At the DFT (r2SCAN) level, Fe on Al's site at the antiphase boundary on (110) in AlAs (aluminium arsenide) in #216 (after in-plane rigid-body translation from the ideal configuration, in the 0 charge state) shows a magnetic moment of Fe at the site nearest the fault plane of 2.98 μ_B and a magnetic moment of Fe far from the fault of 3.70 μ_B. According to PBEsol on r²SCAN geometries, a Fe-on-Ni substitution (Fe_Ni) in NiAl (nickel monoaluminide) in #221 has a μ(Fe) of 0.08 μ_B.